Computed values

Calculations on In_5 on clean Si(100)-p(2×2) with buckled dimers (most favorable adsorption geometry found, cluster unreacted with the surface) with r²SCAN+rVV10 (remark: this method missed its lab check; the flat form isn't level) yield an Eb = [n E_adatom/slab − E_cluster/slab − (n − 1) E_slab]/n of 0.37 eV, an E_(N−1) + E1 − EN (adsorbed clusters and isolated adatom) of 0.79 eV, an Eb = (E_slab + n E_atom − E_cluster/slab)/n of 3.13 eV and a fragmentation energy, N → 3 + 2 atoms, both fragments adsorbed of 0.00 eV.
Calculations on a primary O recoil in InGaZnO4 (layered Ga/Zn-ordered structure (b < a < c), PKA bonded to 1 Ga and 3 In, 182-atom supercell at 0 K, recoil along [-0.93 1 -0.13], 51° from aiming at a bonded neighbour, passing 0.7 Å from the O atom 3.3 Å ahead, one trajectory after a 20.6 eV recoil) with r²SCAN molecular dynamics (remark: may be off, as a trajectory didn't conserve energy well) yield a time of maximum potential energy of 102.6 fs, a distance between the recoiling atom and its original site at the time of maximum PE of 5.54 Å, a d_min(Ga–Ga) reached in the cell of 2.83 Å, a minimum Ga–In pair separation r_min attained in the simulation box of 3.09 Å, a minimum Ga–O pair separation r_min attained in the simulation box of 1.59 Å and a minimum Ga–Zn pair separation r_min attained in the simulation box of 2.69 Å.
With HSE06, we obtain for a Re-for-Al substitution (Re_Al) in ordered In0.25Al0.75As (P-43m, No. 215) (chemically ordered alloy) a nearest-neighbour Re–As distance, charge state +2 of 2.40 Å, a rhenium displacement from the lattice site in the +2 charge state of 0.02 Å, a nearest-neighbour Re–As distance, charge state +1 of 2.41 Å, a rhenium displacement from the lattice site in the +1 charge state of 0.01 Å, a nearest-neighbour Re–As distance, charge state 0 of 2.41 Å and a rhenium displacement from the lattice site in the 0 charge state of 0.01 Å.
With HSE06, we obtain for interstitial H near the interface of amorphous SiO2 on β-Ga2O3(010) (1.6 Å into the amorphous SiO2 from interface 2, bonded to 1 O at charge +1, bonded to 1 Ga at charge -1) (remark: one site in one model; its depth differs with its charge; this method missed its lab check) a thermodynamic transition level ε(+1/-1) relative to the β-Ga2O3 VBM of 3.78 eV, a transition level below conduction band of β-Ga2O3 (+1/-1) of 0.42 eV, a +1/-1 trap level above the valence band edge of amorphous SiO2 of 3.58 eV and a depth of the (+1/-1) defect level below the conduction band edge of amorphous SiO2 of 3.90 eV.
Calculations on the reaction RhCl(CO)2* → RhCl(CO)* + CO* on Rh(211) precovered with 10.3 B per nm² (1.07 nm² cell) with optB88-vdW//rev-vdW-DF2 (remark: the same calculation in rev-vdW-DF2 missed its lab check on clean surfaces' barriers) yield a transition-state energy referenced to the vapor-phase reactant of -3.81 eV and a transition-state destabilisation relative to the clean surface, both energies referenced to the gas (positive = less stable) of 0.47 eV.
Calculations on the gas-phase protolysis NbI5 + HN(CH3)2 → Nb(N(CH3)2)I4 + HI with PW6B95-D3(BJ)//ωB97X-D3(BJ) (remark: the same calculation in ωB97M-V missed its lab check on activation energies; one step's saddle wasn't found in DFT) yield a relative enthalpy ΔH of the singlet TS in step 2 of 2 at 298 K (separated reactants as zero) of 18.4 kJ/mol.
Calculations on the gas-phase ligand exchange Co(tmeda)Cl2 + SiH2I2 → Co(tmeda)ClI + SiH2ClI (tmeda: tetramethylethylenediamine) with ωB97X-D3(BJ) yield a new Co–I bond length in the first product of 2.53 Å, a Mayer bond index for the Co-I bond formed in the first product of 0.91, a q_Co (Hirshfeld, product 1) of 0.23 e, a Si–Cl internuclear separation for the new bond in the second-listed product of 2.04 Å, a BO_Mayer(Si–Cl) of the new bond in product 2 of 1.18 and a Hirshfeld atomic charge of Si in the second reaction product of 0.30 e.
Calculations on H3O⁺-assisted hydrolysis of In(OH)2(H2O)–AsH2 (a cluster mimicking InAs) at the In–As bond in water (extra explicit H2O: 6, etchant: 1 mol/L, reaction type: hydrolysis) with ωB97M-V/C-PCM//B3LYP-D4 (remark: this method missed its lab check; includes the metal's uptake of water; the metal may hold too few waters) yield a free energy of the pre-reaction complex with respect to the isolated reactants at 25 °C of -68.3 kJ/mol, a free energy of transition state TS1 above the separated reactants, transfer of 3 H, 25 °C of 41.5 kJ/mol, a G(intermediate) − G(separated reactants) at 25 °C (bond intact, no new metal-bound group other than water) of -21.2 kJ/mol and a ΔG of the product complex vs. separated reactants (25 °C) of -18.2 kJ/mol.